Simulation summary

[r2SCAN+rVV10] La4CuP4O (space group R-3m): crystallographic density Dx = 5.84 g/cm3, decomposition energy ΔEd (compound minus competing phases) = 332 meV per atom, cohesion energy = 5.38 eV atom⁻¹, density of states at the Fermi level = 0.40 per eV per atom